First-principles data

Crystal  System  Method  Remark  Initial-state chemical shift of the O 1s binding energy from its mean in the defect-free film [eV]  Initial-state contribution to the O 1s binding energy shift, referenced to the same atom with no defect present [eV]
amorphous InGaZnO4  O atom (bonded to 2 In and 2 Zn; 2.61 Å from the defect) at an O vacancy holding one H (charge +1; as H on metal; the missing O was bonded to 1 In and 2 Ga; nearest metals Ga at 1.9 Å, Ga at 2.1 Å, In at 2.3 Å, Zn at 2.8 Å and Zn at 3.1 Å)  r²SCAN  not checked against measurements; a learned potential made the glass; includes a lasting rearrangement of the glass; without the cell's charged background, about 0.2 eV higher per unit of positive charge; with the core hole its sign may differ  0.11  0.01